DFT results

Crystal, System, Theory, Remark, Log10 of the uptake rate on oxidised Co over that on SiO2 (150 °C), Log10 of the uptake rate on oxidised Co over that on SiO2 (250 °C), Log10 of the uptake rate on oxidised Co over that on SiO2 (350 °C)
wurtzite CoO(0001) with 5.7 bridging OH per nm² (a model of cobalt's native oxide) versus amorphous SiO2 with 4.1 OH per nm², "initial uptake of HfCl4 after the inhibitor butanethiol (100 Pa; a full layer wherever it stays), precursor at 10 Pa", transition-state theory on rev-vdW-DF2//r2SCAN+rVV10 (no better than guessing on published processes), "this method missed its lab check on sticking probabilities; first steps on ideal surfaces, not a film's selectivity; one patch of a glass that a learned potential made; the slab has a lower form; this approach missed its lab check on selectivity; this method nearly closes the oxide's gap; uptake on oxidised Co may be too low", -41.4, -34.0, -28.7